r²SCAN+U run on MgNiSnO4 (magnesium nickel tin oxide) in Imma finished: hole effective mass along the a axis = 0.73 m_0, hole effective mass along [010] = 27 m_0
r²SCAN+U run on CaNi(SO4)2 in C2/m finished: hole effective mass along [010] = 2.6 m_0, hole effective mass m_h* at 2° from the (100) normal = 3.4 m_0, hole effective mass m_h* at 2° from [001] = 43 m_0
r2SCAN meta-GGA run on Na3PtRh3O8 (sodium platinum rhodium oxide) in R-3m finished: ab-plane hole mass = 6.3 m_0, m_h* along c = 11 m_0
r²SCAN+rVV10 run on Co(C4H6N8)(N3)2 in P-1 finished: hole effective mass along the a axis = 1.1 m_0